Crystal; Space group; System; Method; Remark; Result
three-coordinated Si dangling-bond site (all three neighbours O) near the interface of SiO2 on a Si(001) substrate, interface model 4; -; 3.3 Å from interface 1 on the amorphous SiO2 side; TASK; "one site in one model; its depth differs with its charge; the same calculation in HSE06 missed its lab check"; effective correlation energy U_eff at charge state 0 1.56 eV
Ru2Si; Pnma; interstitial N; PBEsol; not checked against measurements; "ΔE_f relative to the most stable N site (Ru-rich limit set by E_f = 0 for a native defect) 0.00 eV; ΔE_f relative to the most stable N site (Si-rich limit set by E_f = 0 for a native defect) 0.00 eV; formation energy relative to the most stable N site, at the midpoint of the chemical potential range 0.00 eV"
bare Mo(110); -; "reaction MoCl4* → MoCl3* + Cl* (further dissociation; following MoCl5 → MoCl4* + Cl*; the grafted Mo is bonded to four Mo of the surface), 1.12 nm² cell"; RPBE//r2SCAN+rVV10; "not checked against measurements; other bonds change too"; reverse activation energy 0.66 eV
an isolated pair of neutral Mn and Te atoms; -; lowest electronic state found, relative to the separate atoms; scalar-relativistic r2SCAN; not checked against measurements; "E_int at R = 1.3 Å 46.04 eV; E_int at R = 1.4 Å 29.98 eV; E_int at R = 1.5 Å 19.05 eV; E_int at R = 1.6 Å 11.40 eV; E_int at R = 1.8 Å 2.780 eV; E_int at R = 2 Å -0.990 eV"
AlI adsorbed on Al/Ni-terminated NiAl(110) precovered with 3.2 I per nm²; -; 0.94 nm² cell; optB88-vdW//rev-vdW-DF2; the same calculation in rev-vdW-DF2 missed its lab check on clean surfaces; "adsorption energy E_ads (negative = bound) -2.57 eV; weakening of adsorption relative to the clean surface (positive if weaker) -0.22 eV"
formation of iPr-amd* and BH2* from BH2N(C(CH3)(NCH(CH3)2))(CH(CH3)2)* on the (111) surface of copper; -; iPr-amd: N,N'-diisopropylacetamidinate; harmonic transition-state theory on rev-vdW-DF2; this method missed its lab check on barriers; "log10 of the forward rate constant in s⁻¹ at 200 °C 1.0; log10 of the forward rate constant in s⁻¹ at 300 °C 3.1; log10 of the forward rate constant in s⁻¹ at 400 °C 4.6; log10 k_b (s⁻¹ per site, unit coverages) at 300 °C 10.9; log10 of the probability of reaction per surface impingement from the gas at 300 °C -7.8"
near-interfacial O_i defect in an a-HfO2/a-In3GaZn2O8 stack; -; 2.8 Å deep in the a-HfO2 layer measured from interface 1, with bonds to 3 Hf and 1 O when charged +2, and to 3 Hf when charged -2; HSE06; "one site in one model; shallow levels aren't counted; includes a wider rearrangement of the stack; the defect moves or rebonds away from this site"; "stable charge state at the VBM of amorphous In3GaZn2O8 0.00 e; stable charge q with the Fermi energy at the amorphous In3GaZn2O8 conduction-band edge -2 e"
gas-phase ligand-exchange reaction Nb(CH3)3Cl2 + AlCl3 → Nb(CH3)2Cl3 + Al(CH3)Cl2; -; -; ωB97X-D3(BJ); -; "molar reaction entropy Δ_rS at T = 298 K and p = 1 bar 14.9 J/(mol K); zero-point energy correction to the reaction enthalpy 2.4 kJ/mol"
anation of aqueous [VCl5(H2O)] by Cl⁻ to give [VCl6]⁻ and H2O; -; -; ωB97M-V/C-PCM//B3LYP-D4 with no outer waters; the same calculation in ωB97M-V/SMD missed its lab check; log10 of the stability constant at 25 °C 4.3
reaction O2* → 2 O* on Ru(0001) precovered with 1.3 chd per nm²; -; 1.59 nm² cell, chd: 1,3-cyclohexadiene; harmonic transition-state theory on RPBE//rev-vdW-DF2; "an adsorbed state may be short-lived; the search may have missed a lower arrangement of the layer; the saddle is mainly another motion than the bond's breaking"; "log10 of the forward rate constant in s⁻¹ at 200 °C 12.6; log10 of the forward rate constant in s⁻¹ at 300 °C 12.6; log10 of the forward rate constant in s⁻¹ at 400 °C 12.6"
reaction Al(EtCp)* → Al* + (EtCp)* on Al/Co-terminated CoAl(110); -; -; r2SCAN+rVV10//rev-vdW-DF2; "this method puts whole depositions too far uphill; the slab's lower magnetic state isn't used"; Δ_rE for separately adsorbed species 0.45 eV
clean tungsten (110) surface; -; "reaction Hf(NMe2)4 → Hf(NMe2)3* + NMe2* (Hf(NMe2)4 = tetrakis(dimethylamido)hafnium) at a full inhibitor layer of pyridine (bound by pyridine → C5H4N* + ½ H2; 4.7 per nm²), less one molecule per cell,, 1.48 nm² slab cell, gas phase at 10 Pa"; transition-state theory on optB88-vdW//r2SCAN+rVV10; "not checked against measurements; the inhibitors move aside, over an unknown barrier; with estimated vibrations"; log10 of the rate constant from the adsorbed state in s⁻¹ at 250 °C -20.0
the reaction Al(EtCp)(CH3)2* → Al(CH3)2* + (EtCp)* on Al-terminated RuAl(100); -; -; rev-vdW-DF2; -; "d_TS(Al-C), breaking bond 3.25 Å; transition-state imaginary-mode wavenumber with immobile slab atoms, sign dropped 37 1/cm; net Bader charge of the adsorbate at the transition state -1.57 e; ZPE difference between transition state and initial state -0.03 eV"
tetragonal ZrO2:Y,Nb (P42/nmc, 6.25% Y and 6.25% Nb relative to all cations); -; zero pressure, one Zr28Y2Nb2O64 SQS; PBEsol; the same calculation in r2SCAN+rVV10 missed its lab check; "average clamped static dielectric constant 46.7; smallest principal component of the clamped static dielectric tensor 22.2; intermediate principal value of the clamped static dielectric tensor 53.2; largest principal static dielectric constant at fixed strain 64.7"
wurtzite AlN alloyed with Ca and Ti at 12.5% and 12.5% of the cation sites, respectively; -; zero pressure, one Al36Ca6Ti6N48 SQS; HSE06; -; v_L along c at constant D 9.40 km/s
gas-phase dissociative electron attachment e⁻ + GaCl3(NHMe2) → GaCl2(NHMe2)⁻ + Cl; -; -; r2SCAN-D4//ωB97X-D3(BJ); not checked against measurements; 0 K thermochemical threshold energy 2.33 eV
amorphous form of InGaZnO4; -; "H atom (neighbours In at 1.89 Å (which has 5 O), In at 1.90 Å (5 O); nearest O at 2.68 and 2.73 Å) at interstitial H (charge -1; as H on metal; nearest metals In at 1.9 Å, In at 1.9 Å, Ga at 2.8 Å, Ga at 2.8 Å and Zn at 3.2 Å)"; r2SCAN; "such values missed their lab check, which had only other elements; a learned potential made the glass; usually not the lowest form at this charge; includes a lasting rearrangement of the glass"; "quadrupolar coupling C_Q(²H) 0.069 MHz; electric field gradient asymmetry parameter 0.14"
SiO2 on the polar faces of GaN; -; "Ga atom (bonded to 1 H at 1.82 Å and 4 N at 1.97 to 2.02 Å; bonded to the added H; 5.8 Å into the GaN from the interface at the Ga face (0001) of GaN) at interstitial H (charge -1; 5.2 Å into the GaN from the interface at the Ga face (0001) of GaN) in a stack"; PBEsol ΔSCF on HSE06 geometries; "atoms' shifts narrowly missed their lab check; one small model of the interface"; "Ga 2p core-level shift relative to the mean binding energy inside defect-free GaN -0.66 eV; Ga 2p binding energy shift due to initial-state effects, relative to the line averaged over the GaN interior before the defect is introduced -0.63 eV; Ga 2p CLS, final-state term (zero at the mean line inside defect-free GaN) -0.03 eV"
gaseous MoO2Et; -; name: ethyldioxomolybdenum; ωB97M-V without VV10//ωB97X-D3(BJ); not checked against measurements; electronic contribution to the mean static polarizability 10.3 Å3
monoclinic Hf0.5Zr0.5O2, space group P21/c; -; epitaxially strained to the (001) plane of the polar phase at -3% biaxial strain, in its own lowest-energy orientation, single Hf16Zr16O64 SQS; r2SCAN+rVV10; -; "Born effective charge Z* of Hf (average) 5.20 e; Born effective charge Z* of Zr (average) 5.28 e; Born effective charge Z* of O (average) -2.62 e"
wurtzite AlN; P63mc; Ge on Al's site next to interstitial N, charge -2; r2SCAN; such values missed their lab check, which had only other elements; "initial-state Al 2p core-level binding-energy shift relative to the perfect crystal, averaged over 2 atoms 2.3 Å from the defect center -0.73 eV; initial-state Al 2p core-level binding-energy shift relative to the perfect crystal, averaged over 2 atoms 2.5 Å from the defect center -1.27 eV; initial-state Al 2p BE shift vs. pristine bulk (one atom, 3.5 Å from defect center) -1.48 eV; initial-state Al 2p BE shift vs. pristine bulk (one atom, 3.6 Å from defect center) -1.00 eV; initial-state Al 2p BE shift vs. pristine bulk (one atom, 3.9 Å from defect center) -0.32 eV"
hydroxylated α-Al2O3(0001), with 15.3 bridging OH per nm²; -; etch step *Al + *OH + HF(g) + NH3(g) → *Al-F + H2O(g) + NH3(g) (HF turning OH into H2O, with NH3 as the proton's relay), 1.37 nm² cell; r2SCAN+rVV10; a surface atom is also pulled from its site; new aluminum–fluorine bond length in the product 1.67 Å
perovskite phase of LaScO3; -; orthorhombic Pnma film, (111) epitaxy, isotropic in-plane strain 0%; r2SCAN+rVV10; "not checked against measurements; functionals give different space groups"; "average bond length at the La sites 2.522 Å; shortest nearest-neighbour bond length at La sites 2.387 Å; ECN of La 6.6; largest deviation of La from its ideal lattice site 0.24 Å; average bond length at the Sc sites 2.101 Å; shortest nearest-neighbour bond length at Sc sites 2.096 Å"
Al-site P at the [1-10] symmetric tilt Σ3 (111) grain boundary in CsCl-type IrAl; -; on the Al site under the strongest compression, 1 solute/0.62 nm²; r2SCAN; not checked against measurements; E_seg relative to a substitutional site in bulk IrAl (negative if bound) -2.35 eV
quartz (SiO2); #154; H_{i}–Ge_{Si} pair, charge 0, spin 1/2, about C1 symmetry, nucleus: O with 1 Si at 1.60 Å and 1 Ge at 1.74 Å, 1.74 Å from the atom with the most spin; r2SCAN on HSE06 geometries; this charge is never the stable one; "¹⁷O quadrupole coupling constant -6.31 MHz; net spin within the atom's Voronoi cell 0.093 electrons"
amorphous ZrO2 network; -; one Ne atom, bottleneck geometry for a single cell: centre to nearest atom of the empty glass 1.56 Å, ring composition 4 Zr and 4 O, shortest guest–glass separation Ne···O 2.07 Å; r2SCAN+rVV10; a learned potential made the glass; "length of the jump through the saddle point 5.1 Å; maximum net displacement of a glass atom in the jump over the barrier 0.3 Å; single-hop migration barrier from the shallower site (coarser settings) 1.37 eV; E_m of that single hop from its lower-energy site (coarser settings) 2.28 eV"
decomposition of surface-bound CH3OH to surface-bound CH2OH and hydrogen adatom on Ir(111); -; -; RPBE//rev-vdW-DF2; not checked against measurements; Δ_rE for separately adsorbed species -0.01 eV
fcc Cu (bottom) / fcc Rh (top) interface on (111) planes; -; listed from the bottom up, coherent, strained by up to 3.1%, close-packed rows parallel; PBEsol; "the same calculation in r2SCAN missed its lab check; an idealized interface"; work of adhesion between lower copper and upper rhodium 3.91 J m-2
SF6 on Si(100)-(2×1) with each dimer atom capped by a single H; -; molecular adsorption, coverage 0.85 nm⁻²; RPBE-D3//r2SCAN+rVV10; "not checked against measurements; at best metastable, as a reacted form is lower in r2SCAN+rVV10"; adsorption energy (negative if bound) -0.17 eV
cubic Rh; #225; P_{Rh} center; RPBE + defect scattering theory; -; Δρ_0/c in the dilute limit 3.89 μΩ cm per at.%
vapor-phase abstraction reaction of HfF4 with hydrogen atoms producing HfF3 and HF; -; -; PW6B95-D3(BJ)//ωB97X-D3(BJ); "the same calculation in ωB97M-V missed its lab check on transition metals' reaction enthalpies; strong spin-orbit coupling is left out"; enthalpy change of the reaction at 298 K 94.7 kJ/mol
zinc-blende SiGe; F-43m; B on Ge's site next to a vacancy of Si, an ordered alloy, in its lowest form at each charge; r2SCAN; not checked against measurements; "lowest eigenvalue of the elastic dipole tensor in charge state 0 (positive for lattice expansion) -20.6 eV; intermediate eigenvalue of the elastic dipole tensor in charge state 0 (positive for lattice expansion) -10.4 eV; largest principal value of the elastic dipole tensor in charge state 0 (positive for lattice expansion) -4.2 eV"